Computed values

With LAK on r²SCAN geometries, we obtain for an In atom (neighbours O at 2.08, 2.12, 2.13, 2.15 and 2.17 Å; nearest metal Zn at 3.02 Å; 4.37 Å from the defect) at an O vacancy with one H 2.4 Å away (charge 0; as H on metal; the missing O was bonded to 2 In and 2 Zn; the metals nearest to the vacant site are In at 1.8 Å, In at 2.0 Å, In at 2.5 Å, Zn at 2.5 Å and Zn at 2.8 Å) in amorphous In-Ga-Zn-O (In:Ga:Zn = 5:1:6) (remark: not checked against measurements; a learned potential made the glass; it may ionize in a larger cell; the isotropic part lacks core polarization; this form is never the stable one in HSE06) an isotropic hyperfine interaction with the indium-115 nucleus of 48.3 MHz, a ¹¹⁵In A-tensor principal value (smallest by absolute value) of 45.1 MHz, a ¹¹⁵In hyperfine interaction along the principal axis of second-strongest coupling of 45.3 MHz and a largest-magnitude principal value of the ¹¹⁵In hyperfine tensor of 54.5 MHz.
Calculations on an In atom (neighbours O at 2.11, 2.15, 2.16, 2.19, 2.27 and 2.35 Å; nearest metal In at 3.14 Å; 4.57 Å from the defect) at an O vacancy holding one H (charge 0; as H on metal; the missing O was bonded to 2 In and 2 Zn; nearest metals Zn at 1.8 Å, Zn at 2.0 Å, Ga at 3.3 Å, In at 3.3 Å and In at 3.4 Å) in a-InGaZnO$_{4}$ at a low density of 5.24 g/cm³ with HSE06 on r²SCAN geometries (remark: not checked against measurements; a learned potential made the glass; it may ionize in a larger cell; this method's Ga and In couplings were 30 to 70% too small in two measured radicals; the isotropic part lacks core polarization; this form is never the stable one in HSE06) yield an isotropic hyperfine interaction with the indium-115 nucleus of 125 MHz, a ¹¹⁵In A-tensor principal value (smallest by absolute value) of 123 MHz, a ¹¹⁵In hyperfine interaction along the principal axis of second-strongest coupling of 124 MHz and a largest-magnitude principal value of the ¹¹⁵In hyperfine tensor of 128 MHz.
Calculations on an In atom (neighbours O at 2.11, 2.16, 2.17, 2.17, 2.27 and 2.36 Å; nearest metal In at 3.02 Å; 4.2 Å from the defect) at an O vacancy holding one H (charge 0; as H on metal; the missing O was bonded to 1 In and 2 Ga; nearest metals Ga at 1.7 Å, In at 2.2 Å, Ga at 2.4 Å, Ga at 3.4 Å and Ga at 3.8 Å) in amorphous In-Ga-Zn-O (In:Ga:Zn = 2:3:1) with HSE06 on r²SCAN geometries (remark: not checked against measurements; a learned potential made the glass; this method's Ga and In couplings were 30 to 70% too small in two measured radicals; the isotropic part lacks core polarization; this form is never the stable one in HSE06) yield an isotropic hyperfine interaction with the indium-115 nucleus of 79.6 MHz, a ¹¹⁵In A-tensor principal value (smallest by absolute value) of 76.8 MHz, a ¹¹⁵In hyperfine interaction along the principal axis of second-strongest coupling of 77.1 MHz and a largest-magnitude principal value of the ¹¹⁵In hyperfine tensor of 84.9 MHz.
Calculations on an In atom (neighbours O at 2.18, 2.19, 2.19, 2.22, 2.23 and 2.23 Å; nearest metal Ga at 3.12 Å; 3.92 Å from the defect) at an O vacancy with one H 3.8 Å away (charge 0; as H on metal; the missing O was bonded to 1 In and 2 Ga; the metals nearest to the vacant site are In at 1.5 Å, Ga at 1.8 Å, Zn at 2.3 Å, Ga at 2.8 Å and Zn at 3.7 Å) in amorphous In-Ga-Zn-O (In:Ga:Zn = 1:2:1) with LAK on r²SCAN geometries (remark: not checked against measurements; a learned potential made the glass; the isotropic part lacks core polarization; this form is never the stable one in HSE06) yield an isotropic hyperfine interaction with the indium-115 nucleus of -30.1 MHz, a ¹¹⁵In A-tensor principal value (smallest by absolute value) of -29.6 MHz, a ¹¹⁵In hyperfine interaction along the principal axis of second-strongest coupling of -29.9 MHz and a largest-magnitude principal value of the ¹¹⁵In hyperfine tensor of -30.6 MHz.
Calculations on an In atom (neighbours O at 2.08, 2.15, 2.18, 2.18, 2.22 and 2.30 Å; nearest metal Zn at 2.93 Å; 4.99 Å from the defect) at an O vacancy holding one H (charge 0; as H on metal; the missing O was bonded to 2 In and 1 Ga; nearest metals In at 1.7 Å, Ga at 2.0 Å, In at 2.2 Å, Zn at 3.8 Å and In at 3.9 Å) in amorphous In-Ga-Zn-O (In:Ga:Zn = 2:1:1) with LAK on r²SCAN geometries (remark: not checked against measurements; a learned potential made the glass; it may ionize in a larger cell; the isotropic part lacks core polarization; this form is never the stable one in HSE06) yield an isotropic hyperfine interaction with the indium-115 nucleus of 17.8 MHz, a ¹¹⁵In A-tensor principal value (smallest by absolute value) of 16.6 MHz, a ¹¹⁵In hyperfine interaction along the principal axis of second-strongest coupling of 16.9 MHz and a largest-magnitude principal value of the ¹¹⁵In hyperfine tensor of 20.0 MHz.
With LAK on r²SCAN geometries, we obtain for an In atom (neighbours O at 2.11, 2.13, 2.25, 2.26, 2.27 and 2.50 Å; nearest metal Ga at 3.10 Å; 4.33 Å from the defect) at an O vacancy holding one H (charge 0; as H on metal; the missing O was bonded to 4 Ga; nearest metals Ga at 1.7 Å, Ga at 2.0 Å, Ga at 2.1 Å, Ga at 2.1 Å and Ga at 3.3 Å) in amorphous In-Ga oxide (In:Ga = 1:2) (remark: not checked against measurements; a learned potential made the glass; the isotropic part lacks core polarization; this form is never the stable one in HSE06) an isotropic hyperfine interaction with the indium-115 nucleus of 160 MHz, a ¹¹⁵In A-tensor principal value (smallest by absolute value) of 156 MHz, a ¹¹⁵In hyperfine interaction along the principal axis of second-strongest coupling of 156 MHz and a largest-magnitude principal value of the ¹¹⁵In hyperfine tensor of 167 MHz.